compound	symmetry	case	functional	remark	result
Cd2ZnS3	Pmn2_1	neutral vacant Cd site (site 2 of 2), 24-atom cell	DD-r2SCANH	doubtful: the moment doesn't fit the electron count, so bands are partly filled on this k-mesh	calculated largest Eg near the Fermi energy 1.776 eV; calculated HOMO-LUMO gap 0.000 eV; net spin magnetisation per cell 1 μ_B; maximum local spin moment 0.277 μ_B
zinc-blende beryllium oxide	-	(110) surface, 10.8 Å film	HSE06	-	ionization potential 8.39 eV
lead diselenide (PbSe2)	I4/mcm	Ir at the Pb position, 1 in 8	rev-vdW-DF2	-	ΔE_sub 2.32 eV
Sn2Ge2S3Se5	-	Al substituting for Ge (next to 2 S and 4 Se) in a sheet, 1 in 4	r²SCAN	-	calculated largest Eg near the Fermi energy 0.765 eV; calculated HOMO-LUMO gap 0.000 eV
silver aluminum selenide (AgAlSe2)	P4_2/m	Si at the Al position, 1 in 8	BLYP	-	net spin magnetisation per cell 0.996 μ_B; maximum local spin moment 0.170 μ_B
TiPt3Te8	P-3m1	neutral Ti-on-Pt antisite defect (site 1 of 2), 36-atom cell, from the pure elements	r2SCAN+D3(BJ)	-	defect formation enthalpy ΔHf -0.33 eV
Ti8GaC4	I4/m	Zr at the Ti position (site 2 of 2), 12.5% Zr	r²SCAN	-	electronic DOS in a window of about ±0.4 eV centered on the Fermi energy 0.553 states/eV per atom
Ca2Pd6Ga	C2/m	-	LDA	-	electronic DOS in a window of about ±0.4 eV centered on the Fermi energy 0.402 states/eV per atom